Simulation summary

| crystal | system | theory | remark | ω_harm [cm⁻¹] |
|---|---|---|---|---|
| alpha-cristobalite SiO2 (101) surface carrying 4.9 × 10¹⁴ single silanols/cm² | band of the antisymmetric Ru-C stretch of CH bonded to two C and Ru (mixed with the skeletal bend at CH bonded to two C and Ru; one mode per cell) at the reacting site before the step O-Ru(C5H5)* + HCOOH → O-Ru(O2CH)* + CpH (earlier: RuCp2 binds at O-H and loses Cp as CpH), 1.6 nm² per periodic cell | PBEsol | such values missed their lab check in r2SCAN+rVV10 | 483 |